bismuth orthoarsenate (BiAsO4) [No. 15] by r²SCAN -> calculated band gap 2.8 eV
RbPbSb [No. 44] by r2SCAN+rVV10 -> calculated band gap 0.4 eV
silver(I) perrhenate (AgReO4) [No. 12] by DD-r2SCANH with spin-orbit coupling -> calculated band gap 5.2 eV
NiRuF6 [No. 148] by HSE -> calculated band gap 2.4 eV
Ba2PbHfO6 [Fm-3m] by HSE -> calculated band gap 4.0 eV
TlSe-type TlInS2 [I4/mcm] by HSE -> calculated band gap 1.4 eV [lab value: TlInS2 (C2/c): band gap 2.2 eV (indirect)]
Ta3Fe2Si3 [No. 63] by GGA-PBE -> calculated band gap 0.0 eV
MgBe2O3 [Pbcn] by HSE -> calculated band gap 7.0 eV
Cs3TaTe4 [No. 217] by HSE -> calculated band gap 2.2 eV
YNbPd2Sn2 [No. 122] by HSE -> calculated band gap 0.9 eV
ZnHfTeO6 [No. 150] by r2SCANh -> calculated band gap 4.9 eV
MgCoN [No. 131] by r²SCAN -> calculated band gap 0.0 eV